Calculated properties

formula & symmetry & case & theory & remark & result \\
\hline
HP2-SiS2 & - & electrons & HSE06 + spin-orbit coupling & - & thermoelectric power (TEP) at 900 K with doping of 1e+18 per cubic centimetre -652 μV/K; thermoelectric power (TEP) at 900 K with doping of 1e+19 per cubic centimetre -454 μV/K; thermoelectric power (TEP) at 900 K with doping of 1e+20 per cubic centimetre -257 μV/K; thermoelectric power (TEP) at 900 K with doping of 1e+21 per cubic centimetre -82 μV/K \\
monoclinic Cu2HgSnTeS3 & No. 8 & holes & r²SCAN + spin-orbit coupling & The undoped crystal's own electrons and holes change the coefficient by 10 μV/K or more up to 10¹⁹ per cm³ at 300 K, up to 10²⁰ at 600 K and up to 10²⁰ at 900 K, and the second set's often at heavier doping and lower temperature too. Those values, of which some even have their sign reversed, hang on the gap, and on giving electrons and holes the same relaxation time. r2SCAN usually makes a gap too narrow. HSE06 gives these bands a gap of 0.51 eV & thermoelectric power (TEP) at 900 K with doping of 1e+18 per cubic centimetre -64 μV/K; thermoelectric power (TEP) at 900 K with doping of 1e+19 per cubic centimetre -46 μV/K; thermoelectric power (TEP) at 900 K with doping of 1e+20 per cubic centimetre 130 μV/K; thermoelectric power (TEP) at 900 K with doping of 1e+21 per cubic centimetre 157 μV/K \\
hexagonal Ca7H12Cl2 & No. 174 & holes & HSE06 + spin-orbit coupling & - & thermoelectric power (TEP) at 900 K with doping of 1e+18 per cubic centimetre 826 μV/K; thermoelectric power (TEP) at 900 K with doping of 1e+19 per cubic centimetre 628 μV/K; thermoelectric power (TEP) at 900 K with doping of 1e+20 per cubic centimetre 429 μV/K; thermoelectric power (TEP) at 900 K with doping of 1e+21 per cubic centimetre 229 μV/K \\
rhombohedral Sr6CaZr(BO3)6 & No. 148 & holes & HSE06 + spin-orbit coupling & The holes are so heavy that they may hop rather than move in bands, which the calculation assumes & thermoelectric power (TEP) at 900 K with doping of 1e+18 per cubic centimetre 849 μV/K; thermoelectric power (TEP) at 900 K with doping of 1e+19 per cubic centimetre 650 μV/K; thermoelectric power (TEP) at 900 K with doping of 1e+20 per cubic centimetre 452 μV/K; thermoelectric power (TEP) at 900 K with doping of 1e+21 per cubic centimetre 254 μV/K \\
triclinic KLi3PbO4 & No. 2 & electrons & HSE06 + spin-orbit coupling & - & thermoelectric power (TEP) at 900 K with doping of 1e+18 per cubic centimetre -556 μV/K; thermoelectric power (TEP) at 900 K with doping of 1e+19 per cubic centimetre -360 μV/K; thermoelectric power (TEP) at 900 K with doping of 1e+20 per cubic centimetre -175 μV/K \\
tetragonal TmBi2O4I & No. 123 & holes & r²SCAN + spin-orbit coupling & - & thermoelectric power (TEP) at 900 K with doping of 1e+18 per cubic centimetre 724 μV/K; thermoelectric power (TEP) at 900 K with doping of 1e+19 per cubic centimetre 526 μV/K; thermoelectric power (TEP) at 900 K with doping of 1e+20 per cubic centimetre 329 μV/K; thermoelectric power (TEP) at 900 K with doping of 1e+21 per cubic centimetre 144 μV/K \\
tetragonal HfSiSe & No. 129 & holes & r²SCAN + spin-orbit coupling & The undoped crystal's own electrons and holes change the coefficient by 10 μV/K or more up to 10²¹ per cm³ at 300 K, up to 10²¹ at 600 K and up to 10²¹ at 900 K, and the second set's often at heavier doping and lower temperature too. Those values, of which some even have their sign reversed, hang on the overlap, and on giving electrons and holes the same relaxation time. r2SCAN can close a real gap. HSE06 gives these bands no gap & thermoelectric power (TEP) at 900 K with doping of 1e+18 per cubic centimetre -2 μV/K; thermoelectric power (TEP) at 900 K with doping of 1e+19 per cubic centimetre -2 μV/K; thermoelectric power (TEP) at 900 K with doping of 1e+20 per cubic centimetre -1 μV/K; thermoelectric power (TEP) at 900 K with doping of 1e+21 per cubic centimetre 13 μV/K \\
defect chalcopyrite ZnIn2Se4 & - & electrons & r²SCAN + spin-orbit coupling & - & thermoelectric power (TEP) at 900 K with doping of 1e+18 per cubic centimetre -401 μV/K; thermoelectric power (TEP) at 900 K with doping of 1e+19 per cubic centimetre -213 μV/K; thermoelectric power (TEP) at 900 K with doping of 1e+20 per cubic centimetre -78 μV/K \\
orthorhombic CaGa2Se2S2 & No. 66 & holes & r²SCAN + spin-orbit coupling & - & thermoelectric power (TEP) at 900 K with doping of 1e+18 per cubic centimetre 688 μV/K; thermoelectric power (TEP) at 900 K with doping of 1e+19 per cubic centimetre 490 μV/K; thermoelectric power (TEP) at 900 K with doping of 1e+20 per cubic centimetre 295 μV/K; thermoelectric power (TEP) at 900 K with doping of 1e+21 per cubic centimetre 123 μV/K \\
orthorhombic CuSnAsS4 & No. 74 & electrons & r²SCAN + spin-orbit coupling & The undoped crystal's own electrons and holes change the coefficient by 10 μV/K or more up to 10¹⁹ per cm³ at 600 K and up to 10²⁰ at 900 K, and the second set's often at heavier doping and lower temperature too. Those values hang on the gap, and on giving electrons and holes the same relaxation time. r2SCAN usually makes a gap too narrow. HSE06 gives these bands a gap of 0.66 eV & thermoelectric power (TEP) at 900 K with doping of 1e+18 per cubic centimetre -94 μV/K; thermoelectric power (TEP) at 900 K with doping of 1e+19 per cubic centimetre -125 μV/K; thermoelectric power (TEP) at 900 K with doping of 1e+20 per cubic centimetre -196 μV/K; thermoelectric power (TEP) at 900 K with doping of 1e+21 per cubic centimetre -65 μV/K \\
ZnAl4As4Se & R3m & electrons & r²SCAN + spin-orbit coupling & - & thermoelectric power (TEP) at 900 K with doping of 1e+18 per cubic centimetre -616 μV/K; thermoelectric power (TEP) at 900 K with doping of 1e+19 per cubic centimetre -419 μV/K; thermoelectric power (TEP) at 900 K with doping of 1e+20 per cubic centimetre -227 μV/K; thermoelectric power (TEP) at 900 K with doping of 1e+21 per cubic centimetre -78 μV/K \\
rhombohedral BiAuSeS & No. 160 & holes & r²SCAN + spin-orbit coupling & The undoped crystal's own electrons and holes change the coefficient by 10 μV/K or more up to 10¹⁹ per cm³ at 600 K and up to 10²⁰ at 900 K, and the second set's often at heavier doping and lower temperature too. Those values, of which some even have their sign reversed, hang on the gap, and on giving electrons and holes the same relaxation time. r2SCAN usually makes a gap too narrow. HSE06 gives these bands a gap of 0.71 eV & thermoelectric power (TEP) at 900 K with doping of 1e+18 per cubic centimetre -25 μV/K; thermoelectric power (TEP) at 900 K with doping of 1e+19 per cubic centimetre 79 μV/K; thermoelectric power (TEP) at 900 K with doping of 1e+20 per cubic centimetre 353 μV/K; thermoelectric power (TEP) at 900 K with doping of 1e+21 per cubic centimetre 193 μV/K \\
monoclinic Mg2TaN3 & No. 12 & electrons & HSE06 + spin-orbit coupling & - & thermoelectric power (TEP) at 900 K with doping of 1e+18 per cubic centimetre -581 μV/K; thermoelectric power (TEP) at 900 K with doping of 1e+19 per cubic centimetre -385 μV/K; thermoelectric power (TEP) at 900 K with doping of 1e+20 per cubic centimetre -213 μV/K; thermoelectric power (TEP) at 900 K with doping of 1e+21 per cubic centimetre -100 μV/K \\
trigonal SrCaMg2Sn2 & No. 156 & electrons & r²SCAN + spin-orbit coupling & The undoped crystal's own electrons and holes change the coefficient by 10 μV/K or more up to 10²⁰ per cm³ at 300 K, up to 10²⁰ at 600 K and up to 10²⁰ at 900 K, and the second set's often at heavier doping and lower temperature too. Those values hang on the overlap, and on giving electrons and holes the same relaxation time. r2SCAN can close a real gap. HSE06 gives these bands no gap & thermoelectric power (TEP) at 900 K with doping of 1e+18 per cubic centimetre -51 μV/K; thermoelectric power (TEP) at 900 K with doping of 1e+19 per cubic centimetre -52 μV/K; thermoelectric power (TEP) at 900 K with doping of 1e+20 per cubic centimetre -60 μV/K; thermoelectric power (TEP) at 900 K with doping of 1e+21 per cubic centimetre -63 μV/K \\
PrAsS & Pnma & electrons & HSE06 hybrid DFT & - & thermoelectric power (TEP) at 900 K with doping of 1e+18 per cubic centimetre -42 μV/K; thermoelectric power (TEP) at 900 K with doping of 1e+19 per cubic centimetre -74 μV/K; thermoelectric power (TEP) at 900 K with doping of 1e+20 per cubic centimetre -119 μV/K \\
monoclinic Ca2AsPO7 & No. 8 & holes & HSE06 + spin-orbit coupling & - & thermoelectric power (TEP) at 900 K with doping of 1e+18 per cubic centimetre 806 μV/K; thermoelectric power (TEP) at 900 K with doping of 1e+19 per cubic centimetre 607 μV/K; thermoelectric power (TEP) at 900 K with doping of 1e+20 per cubic centimetre 409 μV/K; thermoelectric power (TEP) at 900 K with doping of 1e+21 per cubic centimetre 214 μV/K \\